Computed values

(110) NbMo surface (Pm-3m, No. 221), 13.6 Å film / DFT (r2SCAN) / mean NN distance 2.744 Å / film thickness measured between the outermost atomic centers 11.26 Å / shortest interatomic contact 2.727 Å
Sb6Se2Te7 (Cm), neutral Te-on-Se antisite (6-fold site), 45-atom cell, from the pure elements / PET-OMAD-S (machine-learned potential) (remark: doubtful: it includes the strain energy of another functional's geometry) / ΔE_f 0.27 eV
RuIr3 (I4/mmm, No. 139), cobalt on the iridium site (site 2 of 2), 1 in 24 / DFT (r2SCAN) / electronic DOS in a window of about ±0.4 eV centered on the Fermi energy 0.860 states/eV per atom / spin polarisation near the Fermi level -1.90 % / total spin magnetic moment of the cell 2.332 μB / largest on-site spin moment 1.923 μB
Ta3Mo2 (R-3m, No. 166), vanadium on the tantalum site (next to 7 Mo and 7 Ta), 1 in 21 / hybrid DFT (HSE06) (remark: doubtful: it includes the strain energy of another functional's geometry) / substitutional energy 0.26 eV